According to HSE06 on r2SCAN+rVV10 geometries, an m-HfO2 (001) slab in vacuum (P21/c, 4 cation layers) (no adsorbates) (remark: not checked against measurements; the k-mesh can miss a band edge) has an electron affinity (from the bulk band edge, mean of both faces) of 2.87 eV.
At the r2SCAN+rVV10 level, a free-standing (110) film of 8 cation layers cut from polar orthorhombic (Pca21) Hf0.5Zr0.5O2 (polar axis c, Hf and Zr in alternate planes, with 2 H2O taken up on each face per 37 Å² cell) (remark: not checked against measurements; sensitive to the arrangement of H; the k-mesh can miss a band edge) shows an electron affinity (from the bulk band edge, face with the higher vacuum level) of 2.22 eV and an electron affinity (from the bulk band edge, face with the lower vacuum level) of 2.10 eV.
At the one-shot HSE06 on r2SCAN+rVV10 orbitals and geometries level, a vacuum-separated ZrO2 (010) slab containing 6 cation planes and constructed from the antipolar orthorhombic structure (space group Pbca) (indexed with a = 10.1 Å, b = 5.3 Å, c = 5.1 Å, clean slab biaxially strained by +1.5%) (remark: not checked against measurements; the k-mesh can miss a band edge) shows an electron affinity (from the bulk band edge, mean of both faces) of 4.08 eV.